Relaxed structures from a DFT study of these cases, among others:
- the reaction GaBr* + F* + HBr(g) → GaBr2* + HF(g) at a top Ga atom (originally bonded to 6 F) on GaF3(01-12) at its sixfold site
- the reaction GaBr2* + F* → Ga vacancy + GaFBr2(g) at a top Ga atom (originally bonded to 6 F) on GaF3(01-12) at its sixfold site
- the reaction Ga* + 3 F* → Ga vacancy + GaF3(g) at a top Ga atom (originally bonded to 6 F) on GaF3(01-12) at its sixfold site
- the reaction Ga* + 3 F* + 2 HBr(g) → Ga vacancy + GaFBr2(g) + 2 HF(g) at a top Ga atom (originally bonded to 6 F) on GaF3(01-12) at its sixfold site
- the vacancy left by removing a top Ga atom (originally bonded to 6 F) and 3 F on GaF3(01-12) at its sixfold site
- the etch reaction GaF3(s) + 2 HBr(g) → GaFBr2(g) + 2 HF(g) of bulk GaF3 (R-3c)
- gaseous GaFBr2
- the reaction GaBr* + F* + SiBr4(g) → GaBr2* + SiFBr3(g) at a top Ga atom (originally bonded to 6 F) on GaF3(01-12) at its sixfold site

They can include metastable forms and reference structures, such as a clean host or a free molecule. Learned potentials proposed many of the starting structures, and made any amorphous part.

A slab (Br2F142Ga48), relaxed in r2SCAN+rVV10 with the first 56 atoms held:
192
Lattice="14.2072 0 0 0.9766 14.1736 0 0 0 30" pbc="T T F"
F 6.819 0.623 6
F 13.922 0.623 6
F 3.511 4.167 6.001
F 10.614 4.166 6
F 7.306 7.71 6
F 14.411 7.71 6
F 3.999 11.253 6
F 11.103 11.253 6
F 2.131 0.551 7.268
F 9.235 0.551 7.268
F 4.355 1.89 7.332
F 11.459 1.89 7.331
F 5.927 4.095 7.269
F 13.031 4.095 7.268
F 1.047 5.433 7.332
F 8.151 5.433 7.331
F 2.62 7.638 7.269
F 9.723 7.638 7.268
F 4.843 8.977 7.332
F 11.947 8.977 7.331
F 6.415 11.182 7.269
F 13.519 11.181 7.269
F 1.536 12.52 7.332
F 8.639 12.52 7.331
Ga 0.254 0.226 7.605
Ga 7.357 0.226 7.605
Ga 4.05 3.77 7.606
Ga 11.153 3.77 7.605
Ga 0.742 7.313 7.606
Ga 7.846 7.313 7.605
Ga 4.538 10.857 7.606
Ga 11.642 10.857 7.605
Ga 3.792 0.278 8.02
Ga 10.896 0.278 8.02
Ga 0.484 3.821 8.02
Ga 7.588 3.821 8.02
Ga 4.28 7.365 8.02
Ga 11.384 7.365 8.02
Ga 0.973 10.908 8.02
Ga 8.076 10.908 8.02
F 7.137 2.047 8.249
F 14.241 2.047 8.249
F 2.252 3.317 8.225
F 9.355 3.317 8.225
F 3.829 5.591 8.25
F 10.933 5.591 8.249
F 6.048 6.86 8.226
F 13.151 6.86 8.225
F 7.626 9.134 8.249
F 14.729 9.134 8.25
F 2.74 10.403 8.226
F 9.844 10.403 8.225
F 4.318 12.678 8.249
F 11.421 12.678 8.249
F 6.536 13.947 8.225
F 13.639 13.947 8.225
F 11.679 3.447 9.463
F 4.558 3.455 9.482
F 1.268 6.987 9.464
F 8.37 6.98 9.46
F 12.164 10.531 9.46
F 5.035 10.559 9.49
F 1.752 14.083 9.465
F 8.854 14.077 9.466
F 3.428 0.868 9.719
F 10.521 0.882 9.709
F 7.215 4.422 9.71
F 14.321 4.435 9.705
F 3.913 7.921 9.722
F 11.018 7.966 9.711
F 7.713 11.514 9.708
F 14.805 11.528 9.7
F 1.495 9.334 10.848
F 10.054 11.514 10.846
F 5.768 0.879 10.874
F 12.869 0.898 10.858
F 8.122 2.235 10.873
F 1.012 2.251 10.862
F 2.472 4.437 10.898
F 9.569 4.429 10.85
F 4.815 5.766 10.917
F 11.921 5.787 10.867
F 6.256 7.951 10.898
F 13.373 7.983 10.862
F 8.623 9.318 10.854
F 2.954 11.541 10.903
F 5.3 12.867 10.907
F 12.398 12.877 10.871
Ga 0.467 0.475 11.217
Ga 7.571 0.458 11.221
Ga 11.369 4.012 11.213
Ga 8.075 7.547 11.205
Ga 0.969 7.561 11.212
Ga 11.852 11.098 11.21
Ga 4.27 3.995 11.255
Ga 4.754 11.094 11.285
Ga 4.025 0.459 11.497
Ga 11.13 0.476 11.478
Ga 0.713 4.025 11.466
Ga 7.827 4.008 11.473
Ga 4.514 7.54 11.507
Ga 11.634 7.56 11.478
Ga 1.199 11.115 11.456
Ga 8.315 11.092 11.475
F 2.21 0.063 11.84
F 9.322 0.052 11.828
F 10.834 2.306 11.839
F 6.026 3.572 11.826
F 13.114 3.6 11.822
F 7.547 5.837 11.842
F 0.419 5.854 11.832
F 9.826 7.128 11.821
F 4.167 9.363 11.786
F 11.327 9.384 11.841
F 6.522 10.643 11.799
F 13.595 10.682 11.803
F 0.894 12.945 11.826
F 8.024 12.921 11.844
F 3.733 2.29 11.862
F 2.701 7.135 11.853
F 0.098 1.125 12.983
F 7.208 1.095 12.993
F 11.008 4.656 12.984
F 0.644 8.196 12.996
F 7.73 8.191 12.968
F 11.474 11.734 12.978
F 3.938 4.608 13.061
F 4.483 11.693 13.069
F 11.665 0.139 13.236
F 1.229 3.677 13.217
F 8.39 3.664 13.223
F 12.222 7.214 13.22
F 1.691 10.745 13.197
F 8.877 10.752 13.224
F 4.564 0.131 13.257
F 4.962 7.124 13.293
F 5.338 9.467 14.033
F 6.294 4.574 14.382
F 1.598 5.998 14.439
F 10.162 8.131 14.364
F 13.839 11.701 14.385
F 1.988 13.085 14.434
F 2.473 0.99 14.505
F 9.577 1.026 14.452
F 4.91 2.388 14.539
F 11.954 2.447 14.472
F 13.379 4.579 14.474
F 8.73 5.976 14.458
F 12.488 9.538 14.479
F 6.801 11.589 14.463
F 9.158 13.061 14.483
Ga 8.385 7.78 14.621
Ga 0.661 0.706 14.674
Ga 7.778 0.685 14.682
Ga 11.572 4.241 14.674
Ga 1.192 7.784 14.688
F 3.022 8.15 14.733
Ga 12.058 11.333 14.663
Ga 4.507 4.165 14.755
Ga 5.015 11.185 14.831
Ga 1.406 11.331 15.039
Ga 4.281 0.602 15.124
Ga 11.375 0.68 15.095
Ga 0.978 4.217 15.065
Ga 8.079 4.218 15.063
Ga 11.927 7.764 15.076
Ga 4.923 7.959 15.084
Ga 8.582 11.3 15.095
F 3.212 10.868 15.211
F 2.784 3.654 15.266
F 6.722 7.334 15.283
F 6.155 0.204 15.395
F 13.226 0.254 15.38
F 0.479 2.38 15.428
F 7.622 2.371 15.427
F 9.931 3.791 15.38
F 11.426 5.921 15.421
F 13.761 7.3 15.382
F 8.203 9.423 15.425
F 0.951 9.463 15.403
F 10.437 10.861 15.374
F 11.898 13.002 15.436
F 4.825 12.937 15.463
Br 4.351 5.913 16.403
F 3.947 1.197 16.728
F 11.014 1.251 16.699
F 0.722 4.831 16.676
F 7.691 4.807 16.656
F 11.517 8.315 16.675
F 8.245 11.833 16.719
F 1.044 11.857 16.661
Br 5.228 9.611 16.883

A slab (Br2F142Ga48), relaxed in r2SCAN+rVV10 with the first 56 atoms held:
192
Lattice="14.2072 0 0 0.9766 14.1736 0 0 0 30" pbc="T T F"
F 6.819 0.623 6
F 13.922 0.623 6
F 3.511 4.167 6.001
F 10.614 4.166 6
F 7.306 7.71 6
F 14.411 7.71 6
F 3.999 11.253 6
F 11.103 11.253 6
F 2.131 0.551 7.268
F 9.235 0.551 7.268
F 4.355 1.89 7.332
F 11.459 1.89 7.331
F 5.927 4.095 7.269
F 13.031 4.095 7.268
F 1.047 5.433 7.332
F 8.151 5.433 7.331
F 2.62 7.638 7.269
F 9.723 7.638 7.268
F 4.843 8.977 7.332
F 11.947 8.977 7.331
F 6.415 11.182 7.269
F 13.519 11.181 7.269
F 1.536 12.52 7.332
F 8.639 12.52 7.331
Ga 0.254 0.226 7.605
Ga 7.357 0.226 7.605
Ga 4.05 3.77 7.606
Ga 11.153 3.77 7.605
Ga 0.742 7.313 7.606
Ga 7.846 7.313 7.605
Ga 4.538 10.857 7.606
Ga 11.642 10.857 7.605
Ga 3.792 0.278 8.02
Ga 10.896 0.278 8.02
Ga 0.484 3.821 8.02
Ga 7.588 3.821 8.02
Ga 4.28 7.365 8.02
Ga 11.384 7.365 8.02
Ga 0.973 10.908 8.02
Ga 8.076 10.908 8.02
F 7.137 2.047 8.249
F 14.241 2.047 8.249
F 2.252 3.317 8.225
F 9.355 3.317 8.225
F 3.829 5.591 8.25
F 10.933 5.591 8.249
F 6.048 6.86 8.226
F 13.151 6.86 8.225
F 7.626 9.134 8.249
F 14.729 9.134 8.25
F 2.74 10.403 8.226
F 9.844 10.403 8.225
F 4.318 12.678 8.249
F 11.421 12.678 8.249
F 6.536 13.947 8.225
F 13.639 13.947 8.225
F 4.59 3.433 9.452
F 11.673 3.45 9.466
F 1.239 7.019 9.492
F 8.356 7.005 9.489
F 5.063 10.529 9.461
F 12.159 10.535 9.466
F 1.752 14.075 9.46
F 8.855 14.073 9.461
F 3.413 0.876 9.708
F 10.517 0.883 9.707
F 7.221 4.42 9.713
F 14.314 4.42 9.706
F 3.943 7.968 9.715
F 11.02 7.957 9.718
F 7.693 11.501 9.709
F 14.799 11.505 9.708
F 12.867 0.896 10.849
F 2.472 4.414 10.83
F 2.948 11.512 10.846
F 10.042 11.516 10.84
F 5.763 0.88 10.854
F 1.02 2.24 10.855
F 8.121 2.24 10.863
F 9.569 4.429 10.872
F 4.847 5.777 10.874
F 11.918 5.791 10.884
F 6.274 7.972 10.912
F 13.366 7.984 10.905
F 1.505 9.324 10.926
F 8.594 9.319 10.926
F 5.288 12.862 10.874
F 12.393 12.878 10.87
Ga 0.463 0.473 11.209
Ga 7.57 0.468 11.209
Ga 4.274 4.002 11.19
Ga 11.379 4.014 11.22
Ga 4.744 11.086 11.211
Ga 11.846 11.101 11.216
Ga 0.96 7.549 11.289
Ga 8.069 7.541 11.267
Ga 4.019 0.462 11.473
Ga 11.127 0.477 11.475
Ga 0.728 4.011 11.467
Ga 7.829 4.006 11.481
Ga 4.524 7.544 11.493
Ga 11.627 7.565 11.497
Ga 1.196 11.109 11.472
Ga 8.302 11.109 11.474
F 2.209 0.052 11.825
F 9.316 0.055 11.823
F 3.739 2.291 11.827
F 10.833 2.305 11.838
F 6.019 3.586 11.83
F 13.124 3.583 11.822
F 0.416 5.82 11.835
F 2.733 7.067 11.773
F 4.237 9.377 11.845
F 11.31 9.394 11.842
F 6.493 10.685 11.828
F 13.592 10.69 11.823
F 0.898 12.945 11.818
F 8.005 12.938 11.829
F 7.532 5.827 11.858
F 9.818 7.138 11.854
F 3.912 4.626 12.95
F 0.1 1.128 12.974
F 7.198 1.113 12.974
F 11.017 4.653 12.988
F 4.365 11.703 12.993
F 11.456 11.748 12.977
F 0.62 8.102 13.07
F 7.697 8.126 13.089
F 4.544 0.08 13.225
F 11.672 0.139 13.228
F 8.344 3.649 13.246
F 1.285 3.663 13.214
F 1.755 10.841 13.214
F 8.848 10.794 13.22
F 5.108 7.248 13.269
F 12.149 7.235 13.261
F 2.967 8.278 14.046
F 9.588 1.041 14.424
F 4.897 2.378 14.369
F 13.418 4.589 14.432
F 1.6 5.99 14.416
F 6.707 11.618 14.425
F 13.819 11.752 14.37
F 9.154 13.083 14.419
F 2.487 1.039 14.457
F 12.003 2.449 14.45
F 8.6 5.948 14.479
F 10.079 8.061 14.547
F 12.415 9.561 14.498
F 2.032 13.124 14.458
Ga 4.476 4.146 14.617
F 6.277 4.527 14.576
Ga 0.673 0.747 14.668
Ga 7.789 0.697 14.654
Ga 11.623 4.247 14.667
Ga 4.906 11.355 14.696
Ga 12.041 11.36 14.668
Ga 1.276 7.808 14.838
Ga 8.287 7.769 14.794
F 5.226 9.519 14.762
Ga 4.291 0.666 15.072
Ga 11.39 0.701 15.082
Ga 8.123 4.175 15.115
Ga 1.018 4.265 15.061
Ga 4.469 7.747 15.059
Ga 11.929 7.767 15.125
Ga 1.389 11.387 15.052
Ga 8.551 11.359 15.066
F 6.143 0.215 15.33
F 2.85 3.701 15.34
F 9.978 3.76 15.337
F 4.199 5.844 15.271
F 0.869 9.584 15.282
F 13.243 0.277 15.371
F 0.524 2.413 15.428
F 13.765 7.34 15.4
F 8.142 9.538 15.38
F 3.249 10.947 15.396
F 10.404 10.927 15.389
F 11.891 13.034 15.439
F 7.629 2.339 15.457
F 11.456 5.902 15.455
F 4.792 13.017 15.474
Br 6.531 7.317 16.378
F 3.994 1.297 16.667
F 11.022 1.288 16.678
F 0.695 4.827 16.678
F 11.565 8.316 16.738
F 1.025 11.942 16.665
F 8.154 11.96 16.653
F 7.882 4.662 16.772
Br 2.813 7.86 16.882

A slab (Br2F142Ga48), relaxed in r2SCAN+rVV10 with the first 56 atoms held:
192
Lattice="14.2072 0 0 0.9766 14.1736 0 0 0 30" pbc="T T F"
F 6.819 0.623 6
F 13.922 0.623 6
F 3.511 4.167 6.001
F 10.614 4.166 6
F 7.306 7.71 6
F 14.411 7.71 6
F 3.999 11.253 6
F 11.103 11.253 6
F 2.131 0.551 7.268
F 9.235 0.551 7.268
F 4.355 1.89 7.332
F 11.459 1.89 7.331
F 5.927 4.095 7.269
F 13.031 4.095 7.268
F 1.047 5.433 7.332
F 8.151 5.433 7.331
F 2.62 7.638 7.269
F 9.723 7.638 7.268
F 4.843 8.977 7.332
F 11.947 8.977 7.331
F 6.415 11.182 7.269
F 13.519 11.181 7.269
F 1.536 12.52 7.332
F 8.639 12.52 7.331
Ga 0.254 0.226 7.605
Ga 7.357 0.226 7.605
Ga 4.05 3.77 7.606
Ga 11.153 3.77 7.605
Ga 0.742 7.313 7.606
Ga 7.846 7.313 7.605
Ga 4.538 10.857 7.606
Ga 11.642 10.857 7.605
Ga 3.792 0.278 8.02
Ga 10.896 0.278 8.02
Ga 0.484 3.821 8.02
Ga 7.588 3.821 8.02
Ga 4.28 7.365 8.02
Ga 11.384 7.365 8.02
Ga 0.973 10.908 8.02
Ga 8.076 10.908 8.02
F 7.137 2.047 8.249
F 14.241 2.047 8.249
F 2.252 3.317 8.225
F 9.355 3.317 8.225
F 3.829 5.591 8.25
F 10.933 5.591 8.249
F 6.048 6.86 8.226
F 13.151 6.86 8.225
F 7.626 9.134 8.249
F 14.729 9.134 8.25
F 2.74 10.403 8.226
F 9.844 10.403 8.225
F 4.318 12.678 8.249
F 11.421 12.678 8.249
F 6.536 13.947 8.225
F 13.639 13.947 8.225
F 11.678 3.447 9.462
F 4.541 3.484 9.502
F 1.266 6.997 9.467
F 8.37 6.984 9.462
F 12.165 10.533 9.461
F 5.03 10.554 9.494
F 1.751 14.082 9.464
F 8.858 14.073 9.464
F 3.4 0.86 9.7
F 10.525 0.885 9.709
F 7.229 4.423 9.711
F 14.317 4.451 9.697
F 3.915 7.917 9.725
F 11.017 7.97 9.71
F 7.712 11.51 9.709
F 14.807 11.531 9.7
F 0.998 2.264 10.845
F 10.054 11.514 10.845
F 5.771 0.878 10.871
F 12.875 0.908 10.862
F 8.135 2.229 10.88
F 9.566 4.427 10.856
F 2.469 4.472 10.929
F 11.916 5.793 10.868
F 6.256 7.954 10.898
F 13.368 7.997 10.862
F 1.495 9.348 10.854
F 8.621 9.319 10.863
F 2.957 11.549 10.917
F 5.293 12.852 10.867
F 12.404 12.88 10.868
F 4.809 5.768 10.955
Ga 0.472 0.487 11.211
Ga 7.578 0.457 11.213
Ga 11.365 4.016 11.209
Ga 8.07 7.546 11.209
Ga 0.966 7.574 11.215
Ga 11.854 11.102 11.208
Ga 4.262 3.999 11.314
Ga 4.755 11.092 11.295
Ga 4.019 0.448 11.45
Ga 11.135 0.478 11.476
Ga 0.709 4.043 11.452
Ga 7.827 4.005 11.481
Ga 4.512 7.543 11.514
Ga 11.631 7.565 11.477
Ga 1.201 11.128 11.459
Ga 8.317 11.092 11.476
F 9.331 0.043 11.824
F 2.205 0.062 11.841
F 3.655 2.268 11.763
F 10.837 2.305 11.842
F 6.037 3.558 11.807
F 13.109 3.609 11.814
F 7.548 5.836 11.849
F 14.609 5.872 11.828
F 9.824 7.134 11.825
F 4.17 9.368 11.796
F 11.326 9.391 11.843
F 6.524 10.65 11.812
F 13.598 10.691 11.81
F 8.029 12.922 11.843
F 15.097 12.957 11.825
F 2.693 7.153 11.864
F 7.227 1.075 12.995
F 0.143 1.151 12.987
F 10.994 4.66 12.979
F 0.632 8.226 12.997
F 7.727 8.189 12.976
F 11.47 11.745 12.973
F 4.001 4.531 13.142
F 4.489 11.696 13.094
F 11.707 0.142 13.227
F 1.21 3.691 13.2
F 8.371 3.663 13.243
F 12.216 7.224 13.225
F 1.713 10.77 13.205
F 8.875 10.766 13.232
F 5.497 14.152 13.183
F 4.972 7.148 13.292
F 4.914 2.257 13.915
F 5.32 9.49 14.08
F 9.627 1.04 14.385
F 13.37 4.627 14.422
F 1.577 6.035 14.423
F 10.148 8.116 14.382
F 13.84 11.719 14.365
F 1.998 13.129 14.396
F 11.985 2.462 14.475
F 6.276 4.378 14.545
F 8.699 5.962 14.466
F 12.484 9.55 14.472
F 6.806 11.63 14.476
F 9.19 13.064 14.511
Ga 8.37 7.77 14.631
Ga 0.667 0.734 14.684
Ga 7.844 0.687 14.667
F 2.518 0.992 14.74
Ga 11.577 4.256 14.663
Ga 1.191 7.826 14.687
F 3.01 8.2 14.736
Ga 12.061 11.344 14.655
Ga 4.515 3.829 14.86
Ga 5.031 11.242 14.867
Ga 4.4 0.712 14.96
Ga 0.951 4.268 15.029
Ga 1.406 11.376 15.028
Ga 11.401 0.691 15.079
Ga 8.1 4.197 15.11
Ga 11.924 7.775 15.077
Ga 4.907 7.937 15.091
Ga 8.588 11.293 15.103
F 2.709 3.622 15.226
F 6.717 7.34 15.315
F 3.231 11.008 15.271
F 6.185 0.234 15.368
F 13.239 0.261 15.393
F 0.447 2.409 15.404
F 9.955 3.776 15.378
F 11.426 5.929 15.426
F 13.764 7.34 15.391
F 8.199 9.427 15.423
F 0.961 9.514 15.406
F 10.444 10.867 15.382
F 11.907 13.014 15.426
F 7.69 2.326 15.482
F 4.923 13.101 15.512
F 4.494 2.139 16.19
Br 4.313 5.868 16.34
F 1.032 11.94 16.636
F 10.991 1.247 16.677
F 0.67 4.843 16.651
F 7.792 4.797 16.715
F 11.528 8.338 16.676
F 8.239 11.836 16.722
Br 5.219 9.641 16.896

A slab (Br2F142Ga48), relaxed in r2SCAN+rVV10 with the first 56 atoms held:
192
Lattice="14.2072 0 0 0.9766 14.1736 0 0 0 30" pbc="T T F"
F 6.819 0.623 6
F 13.922 0.623 6
F 3.511 4.167 6.001
F 10.614 4.166 6
F 7.306 7.71 6
F 14.411 7.71 6
F 3.999 11.253 6
F 11.103 11.253 6
F 2.131 0.551 7.268
F 9.235 0.551 7.268
F 4.355 1.89 7.332
F 11.459 1.89 7.331
F 5.927 4.095 7.269
F 13.031 4.095 7.268
F 1.047 5.433 7.332
F 8.151 5.433 7.331
F 2.62 7.638 7.269
F 9.723 7.638 7.268
F 4.843 8.977 7.332
F 11.947 8.977 7.331
F 6.415 11.182 7.269
F 13.519 11.181 7.269
F 1.536 12.52 7.332
F 8.639 12.52 7.331
Ga 0.254 0.226 7.605
Ga 7.357 0.226 7.605
Ga 4.05 3.77 7.606
Ga 11.153 3.77 7.605
Ga 0.742 7.313 7.606
Ga 7.846 7.313 7.605
Ga 4.538 10.857 7.606
Ga 11.642 10.857 7.605
Ga 3.792 0.278 8.02
Ga 10.896 0.278 8.02
Ga 0.484 3.821 8.02
Ga 7.588 3.821 8.02
Ga 4.28 7.365 8.02
Ga 11.384 7.365 8.02
Ga 0.973 10.908 8.02
Ga 8.076 10.908 8.02
F 7.137 2.047 8.249
F 14.241 2.047 8.249
F 2.252 3.317 8.225
F 9.355 3.317 8.225
F 3.829 5.591 8.25
F 10.933 5.591 8.249
F 6.048 6.86 8.226
F 13.151 6.86 8.225
F 7.626 9.134 8.249
F 14.729 9.134 8.25
F 2.74 10.403 8.226
F 9.844 10.403 8.225
F 4.318 12.678 8.249
F 11.421 12.678 8.249
F 6.536 13.947 8.225
F 13.639 13.947 8.225
F 8.867 14.049 9.447
F 4.544 3.461 9.47
F 11.68 3.455 9.473
F 1.235 7.024 9.498
F 8.364 7.014 9.485
F 5.06 10.527 9.461
F 12.158 10.534 9.466
F 1.748 14.079 9.465
F 3.407 0.866 9.707
F 10.527 0.878 9.712
F 14.321 4.412 9.714
F 7.225 4.468 9.682
F 3.947 7.952 9.722
F 11.021 7.953 9.722
F 7.688 11.493 9.711
F 14.798 11.504 9.709
F 5.769 0.85 10.83
F 8.155 2.216 10.793
F 9.585 4.423 10.84
F 2.943 11.516 10.847
F 10.039 11.507 10.841
F 12.872 0.898 10.865
F 1.02 2.245 10.877
F 2.466 4.424 10.886
F 4.855 5.769 10.942
F 11.917 5.79 10.908
F 6.278 7.965 10.925
F 13.36 7.986 10.913
F 1.5 9.327 10.937
F 8.588 9.31 10.943
F 5.29 12.854 10.873
F 12.395 12.877 10.877
Ga 0.47 0.475 11.217
Ga 7.577 0.463 11.181
Ga 11.379 4.011 11.235
Ga 4.739 11.084 11.209
Ga 11.845 11.1 11.214
Ga 4.268 3.989 11.255
Ga 8.071 7.532 11.266
Ga 0.956 7.55 11.296
Ga 7.829 3.983 11.41
Ga 4.024 0.454 11.467
Ga 11.133 0.476 11.485
Ga 0.723 4.016 11.488
Ga 4.521 7.544 11.504
Ga 11.625 7.566 11.503
Ga 1.193 11.114 11.475
Ga 8.297 11.105 11.473
F 6.042 3.46 11.669
F 2.212 0.034 11.828
F 9.319 0.053 11.822
F 3.72 2.26 11.832
F 10.836 2.303 11.846
F 13.118 3.593 11.848
F 0.401 5.827 11.844
F 7.585 5.805 11.83
F 2.725 7.078 11.791
F 4.224 9.383 11.834
F 11.311 9.395 11.848
F 6.487 10.684 11.834
F 13.59 10.692 11.827
F 0.894 12.948 11.825
F 8.013 12.935 11.823
F 9.819 7.143 11.865
F 7.211 1.124 12.944
F 0.11 1.134 12.988
F 3.945 4.529 13.025
F 10.999 4.655 13.02
F 4.361 11.709 12.996
F 11.449 11.749 12.976
F 8.436 3.579 13.136
F 0.588 8.11 13.075
F 7.688 8.073 13.121
F 4.578 0.086 13.218
F 11.675 0.145 13.244
F 8.832 10.765 13.219
F 1.755 10.857 13.223
F 1.234 3.675 13.258
F 12.117 7.231 13.284
F 5.105 7.34 13.286
F 6.335 4.708 13.801
F 2.927 8.323 14.053
F 9.164 13.056 14.339
F 9.59 0.994 14.439
F 2.523 1.059 14.425
F 5.029 2.397 14.361
F 1.568 6.01 14.419
F 6.705 11.633 14.437
F 13.815 11.754 14.356
F 11.826 2.472 14.511
F 12.397 9.551 14.493
F 2.034 13.145 14.483
Ga 7.797 0.658 14.609
F 13.344 4.507 14.641
F 10.014 7.998 14.564
Ga 0.707 0.772 14.675
Ga 4.729 4.196 14.734
Ga 11.495 4.262 14.739
F 8.438 5.922 14.749
Ga 4.897 11.4 14.705
Ga 12.041 11.353 14.66
Ga 1.239 7.817 14.841
F 5.212 9.556 14.801
Ga 7.818 4.141 14.865
Ga 8.221 7.809 14.851
Ga 4.327 0.725 15.045
Ga 11.384 0.678 15.113
Ga 1.097 4.261 15.098
Ga 4.429 7.802 15.061
Ga 11.893 7.77 15.135
Ga 1.38 11.399 15.055
Ga 8.553 11.379 15.052
F 4.291 5.924 15.231
F 6.178 0.205 15.331
F 2.984 3.773 15.321
F 0.849 9.597 15.29
F 13.25 0.337 15.37
F 7.676 2.332 15.39
F 9.721 3.906 15.378
F 13.728 7.351 15.425
F 8.13 9.58 15.407
F 10.401 10.922 15.373
F 3.242 10.985 15.414
F 0.613 2.409 15.487
F 11.378 5.92 15.512
F 11.903 13.013 15.461
F 4.805 13.065 15.467
F 6.264 4.216 16.044
Br 6.516 7.434 16.491
F 4.039 1.336 16.648
F 8.207 12.027 16.633
F 10.995 1.24 16.717
F 0.844 4.836 16.722
F 11.502 8.345 16.733
F 0.987 11.95 16.663
Br 2.787 7.859 16.885
